## N1 O1 Pa1 [P4/nmm]
r²SCAN results
V/N: 13.2 Å3/atom